First-principles data

With r²SCAN, we obtain for Li₅ON (Imm2) a ρ of 1.35 g/cm³, an energy relative to competing phases of 101 meV/atom and a cohesive energy per atom of 3.22 eV/atom.
With r2SCAN+rVV10, we obtain for Tl₄Se₂O₇ (Cm) a ρ of 7.14 g/cm³ and a cohesive energy per atom of 3.60 eV/atom.
Calculations on RuLuO₃ (Pnma) with r²SCAN yield a ρ of 9.70 g/cm³ and a cohesive energy per atom of 6.23 eV/atom.
With r²SCAN, we obtain for AlHgCu₂S₄ (I-42m) a ρ of 5.07 g/cm³, an energy relative to competing phases of 27 meV/atom, a cohesive energy per atom of 3.55 eV/atom and a density of states at the Fermi energy of 0.76 per eV per atom.
Calculations on BiMn₂Na₅P₂ (Cmcm) with r2SCAN+rVV10 yield a ρ of 3.31 g/cm³, an energy relative to competing phases of 61 meV/atom and a cohesive energy per atom of 2.78 eV/atom.
Calculations on VLaLiO₄ (P4/nmm) with r2SCAN+U yield a ρ of 5.31 g/cm³.
Calculations on PbBr2 (Fm-3m) with r²SCAN yield a ρ of 6.09 g/cm³, an energy relative to competing phases of 40 meV/atom and a cohesive energy per atom of 2.86 eV/atom. Experimentally, PbBr2 (Pnma) has a cohesive energy of 166.3 kcal/mol. Experimentally, PbBr2 (orthorhombic, Pnma) has a density of 6.69 g/cm³ (298 K).
With r²SCAN, we obtain for La4Ge3 (I-43d) a ρ of 6.20 g/cm³, an energy relative to competing phases of -53 meV/atom, a cohesive energy per atom of 4.88 eV/atom and a density of states at the Fermi energy of 0.03 per eV per atom.
With r²SCAN, we obtain for CoNa₂O₃ (C2/m) a ρ of 4.24 g/cm³, an energy relative to competing phases of 5 meV/atom and a cohesive energy per atom of 4.03 eV/atom.
Calculations on AgK₂AsBr₆ (Fm-3m) with r2SCAN+rVV10 yield a ρ of 3.97 g/cm³, an energy relative to competing phases of 36 meV/atom and a cohesive energy per atom of 2.74 eV/atom.
With r2SCAN+D3, we obtain for CaF₂·4H₂O (C2) a ρ of 1.85 g/cm³.
With r²SCAN, we obtain for Fe₃Ti₃GeAs₂ (P-62m) a ρ of 7.04 g/cm³, an energy relative to competing phases of -8 meV/atom, a cohesive energy per atom of 4.83 eV/atom and a density of states at the Fermi energy of 0.32 per eV per atom.
With PBE, we obtain for PrB₆ (Pm-3m) a ρ of 4.79 g/cm³, an energy relative to competing phases of -93 meV/atom and a density of states at the Fermi energy of 0.11 per eV per atom. Measurements on it find a density of 4.84 g/cm³ (X-ray density).
Calculations on Be₈K₅Rb₃O₁₂ (Pm) with r2SCAN+rVV10 yield a ρ of 2.89 g/cm³, an energy relative to competing phases of 9 meV/atom and a cohesive energy per atom of 4.92 eV/atom.
Calculations on Sn₂RbCl₅ (I4/mcm) with r2SCAN+rVV10 yield a ρ of 3.70 g/cm³, an energy relative to competing phases of -16 meV/atom and a cohesive energy per atom of 3.32 eV/atom.
Calculations on Li₂CO₃ (Cm) with r2SCAN+rVV10 yield a ρ of 2.23 g/cm³ and a cohesive energy per atom of 5.28 eV/atom. Measurements on Li2CO3 (C2/c) find a density of 2.11 g/cm³ (273 K).
Calculations on Cd(VO)2(PO4)2 (Fdd2) with r2SCAN+U yield a ρ of 4.41 g/cm³ and an energy relative to competing phases of -12 meV/atom.
With r²SCAN, we obtain for LaKSiS₄ (P2₁) a ρ of 3.02 g/cm³, an energy relative to competing phases of -48 meV/atom and a cohesive energy per atom of 4.73 eV/atom. In the lab, LaKSiS4 (monoclinic) shows a density of 3.127 g/cm³ (single crystal, from X-ray cell).
Calculations on MoAlLi₂O₄ (P2/c) with r2SCAN+U yield a ρ of 4.56 g/cm³ and an energy relative to competing phases of 14 meV/atom.
With r²SCAN, we obtain for PbRbF₃ (P2₁3) a ρ of 5.19 g/cm³, an energy relative to competing phases of 49 meV/atom and a cohesive energy per atom of 3.89 eV/atom.
With r²SCAN, we obtain for Zr₃Sc₃N₂S₄ (P3m1) a ρ of 5.01 g/cm³, a cohesive energy per atom of 6.20 eV/atom and a density of states at the Fermi energy of 0.302 per eV per atom.
Calculations on Al₄Co₂Si (C2/m) with r²SCAN yield a ρ of 4.43 g/cm³, an energy relative to competing phases of 61 meV/atom, a cohesive energy per atom of 4.41 eV/atom and a density of states at the Fermi energy of 0.36 per eV per atom.
With r2SCAN+rVV10, we obtain for BiAg₂TeI₃ (Pm) a ρ of 6.36 g/cm³, an energy relative to competing phases of 31 meV/atom and a cohesive energy per atom of 2.55 eV/atom.
With r²SCAN, we obtain for LiB₃ (P4/mbm) a ρ of 1.78 g/cm³, an energy relative to competing phases of -80 meV/atom, a cohesive energy per atom of 5.31 eV/atom and a density of states at the Fermi energy of 0.01 per eV per atom.